tetragonal Ca4Bi2Se (space group I-42d, no. 122) | PBE0 | bandgap calculated with the PBE0 hybrid functional 1.96 eV
monoclinic ZnSnV2O8 (space group C2/m, no. 12) | PBE0 | bandgap calculated with the PBE0 hybrid functional 5.12 eV